Computed values

BaIr2O6 [P-31m] / mBEEF / ΔHf -1.42 eV/atom
AgPt2Sc [I4/mmm, no. 139], using the ScPt2Zn cell parameters / r²SCAN / resistivity–mean free path product in the basal plane 16.06 10⁻¹⁶ Ω m² / ρλ along the c-axis 12.45 10⁻¹⁶ Ω m²
Cu2LiSe4V [P-42m, no. 111] / HSE06 / V/N 24.7 Å3/atom
IrO3 [R-3c] / HSE06 (remark: doubtful: it includes the strain energy of another functional's geometry) / ΔHf -0.24 eV/atom
HfAu3S4 [P-43m] / HSE06 / bulk modulus 28 GPa
MgTe [R-3m], -2% uniaxial strain along [11-20] / vdW-DF / strain energy 1.486 meV/atom / applied uniaxial stress (σ > 0 for tension) -0.688 GPa
C5N4 [R3c], at 0.5 GPa / r2SCAN+D3(BJ) / V/N 13.5 Å3/atom
I6K2LaRb [R3, no. 146] / rSCAN / calculated Eg^dir 3.721 eV